Computed values

Calculations on the Si-O bond-breaking step in the wet etch of Si(OSiH3)(CH3)2-OSiH3 (low-k organosilicate glass cluster model) by aqueous HF with HCl (3 additional explicit water molecules, 1 M preassociated etchant, associative pathway) with r²SCAN-D4/SMD//B3LYP-D4 (remark: this method missed its lab check) yield a ΔG_RC relative to isolated reactants (T = 25 °C) of 30.5 kJ mol⁻¹, a free energy of TS1 with respect to the isolated reactants at 25 °C (Si–F formation with 3 H transfers) of 77.7 kJ mol⁻¹, a Gibbs free energy change for forming the intermediate adduct from the separated reactants at 25 °C of 75.3 kJ mol⁻¹ and a Gibbs free energy of the product complex relative to the separated reactants at 25 °C of 20.4 kJ mol⁻¹.
Calculations on 16-formula-unit rock-salt MgO supercell with 1 Nb_Mg and 3 Li_Mg (lowest arrangement found, stress-free, space group Fmm2, pseudocubic axes a ≤ b ≤ c, single domain at 0 K and fixed strain) with PBEsol (remark: the same calculation in r2SCAN+rVV10 missed its lab check; r2SCAN+rVV10 misses the rise in permittivity seen in real (Be,Mg)O films) yield a directionally averaged static relative permittivity ε_r of 14.1, a static dielectric constant along a of 13.9, a static dielectric tensor component ε_bb of 14.2 and a static dielectric tensor component ε_cc of 14.2.
With RPBE on rescaled r²SCAN geometries, we obtain for cleavage along the (110) plane of V (vanadium) [Im-3m] (interlayer spacing 2.11 Å at the cleavage plane) (remark: not checked against measurements; may be of another magnetic state) a relaxed W_sep (1×1 cell, total for the two surfaces) of 4.52 J/m2, an unrelaxed cleavage energy (total for both faces) of 4.66 J/m2 and a critical stress σ_c for rigid cleavage, estimated at the r²SCAN peak-stress opening of 27.2 GPa.
With HISS, we obtain for a Si_Ga substituent at a Ga dangling-bond site with three N back-bonds near the SiO2/polar-Al0.25Ga0.75N interfaces (0.5 Å inside Al0.25Ga0.75N from interface 1, where its (0001) metal face meets SiO2) (remark: one site in one model; a nearby site is lower; a lower state of another sort isn't counted; a hybrid's energy for a metal is a doubtful reference; not checked against measurements) a passivation reaction energy (negative if exothermic) exchanging atoms with Si and α-Ga (Fermi level at mid-gap of Al0.25Ga0.75N) of 0.22 eV.
With binary-encounter-Bethe (BEB) theory on G0W0 levels//ωB97X-D3(BJ), we obtain for gaseous ScCp2H (name: bis(cyclopentadienyl)hydridoscandium) (remark: not checked against measurements) a σ_max (total electron-impact ionization) of 28.5 Å² and a peak position of the electron-impact ionization cross section of 70 eV.
Calculations on a bilayer of α-In2Se3-type Al2Te3 (fourfold side up) on α-In2Se3-type Al2Te3 (fourfold side down) in AbBcA AcBbA stacking (stacking listed bottom to top, anions in uppercase) with rev-vdW-DF2 (remark: not checked against measurements; sensitive to the choice of valence shells) yield a total energy relative to the AbBcA BaCcB stacking of 98.86 meV per unit cell and a perpendicular distance between facing atomic planes of neighbouring layers of 4.166 Å.
Calculations on an additional Ar atom in a-Ti35Si22N43 (results from individual cells averaged) with r²SCAN on a learned potential's geometries (remark: a learned potential made the glass; too high, as those sites weren't relaxed in DFT) yield a median excess energy of the other sites over the most stable one of 3.97 eV.
With HISS, we obtain for Sn_{La} in A-type lanthanum oxide (net magnetization 1 μB (q = -2), 0 μB (q = -3)) (remark: one charge is never the lowest (negative U); the same atoms are lower as another defect; such values missed their lab check) an optical ionization energy (vertical) for electron detrapping from charge -3 of 2.03 eV.